formula; space group; case; functional; remark; result; expt.
AgAl4Ni3; No. 115; +1.6% strain applied along the [001] axis; WC; -; electronic density of states near the Fermi level (within about 0.2 eV) 0.335 states/eV per atom; -
CrTi2; No. 139; (001)-plane biaxial strain: -3%; r2SCAN; -; "electronic density of states near the Fermi level (within about 0.2 eV) 1.595 states/eV per atom; average vF 2.507 10⁵ m/s; strain energy 23.07 meV/atom; average in-plane normal stress (+ tensile, − compressive) -7.798 GPa"; -
AgCu2InNi2; No. 187; -; r2SCAN-L; -; electronic density of states near the Fermi level (within about 0.2 eV) 0.511 states/eV per atom; -
Al6TiW; No. 12; -; LDA; -; electronic density of states near the Fermi level (within about 0.2 eV) 0.246 states/eV per atom; -
BrI3O2Ru2; No. 5; -; rev-vdW-DF2; doubtful; electronic density of states near the Fermi level (within about 0.2 eV) 0.500 states/eV per atom; -
CNNb2V2; No. 156; -; PBEsol; -; electronic density of states near the Fermi level (within about 0.2 eV) 0.468 states/eV per atom; -
Ge3Pt2Se5; No. 166; at a pressure of 3 GPa; v2-sregTM; doubtful; electronic density of states near the Fermi level (within about 0.2 eV) 0.420 states/eV per atom; -
Sn; C2/m; -; PBEsol; -; electronic density of states near the Fermi level (within about 0.2 eV) 0.071 states/eV per atom; -
WV2Se4Te2; P3m1; no spin; LDA; -; electronic density of states near the Fermi level (within about 0.2 eV) 0.944 states/eV per atom; -
tantalum diselenide; No. 166; +2.4% [1-100] uniaxial strain, lateral dimensions fixed; MS1; -; "electronic density of states near the Fermi level (within about 0.2 eV) 0.566 states/eV per atom; average vF 4.823 10⁵ m/s"; -
Ru8Ta; No. 139; +1% strain applied along the [001] axis; r2SCAN; -; "electronic density of states near the Fermi level (within about 0.2 eV) 1.089 states/eV per atom; strain energy 1.289 meV/atom; uniaxial stress (+ tensile, − compressive) 3.019 GPa"; -
post-perovskite Fe2O3; Cmcm; -; r2SCAN; -; "electronic density of states near the Fermi level (within about 0.2 eV) 0.232 states/eV per atom; spin polarization near the Fermi level 56.49 %; max. atomic spin moment ms 4.111 Bohr magnetons"; Fe2O3 (α, corundum, R-3c): ordered moment 5 μB (for Fe, approximate, neutron diffraction)
Cu3In2Pd3SbSn; No. 6; +1.5% biaxial strain in (001), no Poisson relaxation; PBEsol; -; "electronic density of states near the Fermi level (within about 0.2 eV) 0.293 states/eV per atom; average in-plane normal stress (+ tensile, − compressive) 3.682 GPa"; -
aluminum diboride; No. 191; -1% strain applied along the [1-100] axis; MS1; -; "electronic density of states near the Fermi level (within about 0.2 eV) 0.127 states/eV per atom; strain energy 1.597 meV/atom; uniaxial stress (+ tensile, − compressive) -6.074 GPa"; -
Pt5Ag; P4/mmm; +1.6% biaxial strain in the (100) plane; r2SCAN; -; "electronic density of states near the Fermi level (within about 0.2 eV) 1.340 states/eV per atom; strain energy 8.054 meV/atom; average in-plane normal stress (+ tensile, − compressive) 5.154 GPa"; -
Au2HfRb2Te4; No. 12; -; MS-B86bl; -; electronic density of states near the Fermi level (within about 0.2 eV) 0.108 states/eV per atom; -